Computed values

ilmenite lithium metaniobate, Re_Nb, 1 of 8 replaced by SevenNet-0 (machine-learned potential) → substitution energy E_sub 3.92 eV
Hf2Zr2C3O (R-3m), S_O, 1 of 4 replaced by HSE06 (remark: doubtful: it includes the strain energy of another functional's geometry) → substitution energy E_sub 2.89 eV